Calculated properties

[RPBE on r2SCAN geometries] zirconium carbide (ZrC) (space group Fm-3m, cubic), Rhᵢ (remark: not checked against measurements; it pushes an atom of C off its site): solution energy of Rh relative to bulk Rh = 6.08 eV
[RPBE on r2SCAN geometries] Nb4N3 (space group I4/mmm), interstitial Ta (remark: not checked against measurements; it pushes an atom of Nb off its site): solution energy of Ta relative to bulk Ta = 7.39 eV
[optB86b-vdW on r2SCAN geometries] dinickel silicide (Ni₂Si) (space group Pnma, orthorhombic), Fe_Ni, lowest-energy inequivalent site (remark: not checked against measurements): dissolution energy of Fe with elemental bulk Fe and Ni as reference states = 0.42 eV
[optB86b-vdW on r2SCAN geometries] hafnium diboride (HfB₂) (space group P6/mmm, hexagonal), La_Hf (remark: not checked against measurements; may not be converged with the cell's size): dissolution energy of La with elemental bulk La and Hf as reference states = 4.41 eV
[RPBE on rescaled r2SCAN geometries] niobium trialuminide (NbAl₃) (space group I4/mmm, tetragonal), chlorine trapped by the aluminum vacancy, lowest-energy V_Al site, Cl coordination: 4 Nb + 8 Al, incl. E_f(V_Al), μ_Cl from HCl with H₂ released, μ_Al from pure Al (remark: not checked against measurements): solution energy E_sol excluding zero-point energy = 4.10 eV, ΔE_sol (with r2SCAN ZPE correction) = 4.08 eV
[PBEsol on rescaled r2SCAN geometries] Ru2Al3 (space group I4/mmm), Ar trapped at a vacancy of Al, the lowest of the inequivalent Al sites, Ar next to 5 Ru and 9 Al, including the vacancy's formation, Ar taken from Ar gas, removed Al referred to the pure element (remark: not checked against measurements): solution energy E_sol excluding zero-point energy = 8.17 eV, ΔE_sol (with r2SCAN ZPE correction) = 8.21 eV
[r2SCAN meta-GGA] rhodium silicide (RhSi) (space group Pnma, orthorhombic), Taᵢ (remark: not checked against measurements; it pushes an atom of Rh off its site): solution energy of Ta relative to bulk Ta = 3.84 eV
[HSE06 on r2SCAN geometries] platinum interstitial in amorphous Si₂N₂O, q = +2, E_F = E_g/2 above the VBM, average of the lowest-energy sites of all cells (remark: not checked against measurements; a learned potential made the glass; the guest binds to a flaw of the glass in some cells): solution energy relative to a free Pt atom = -0.34 eV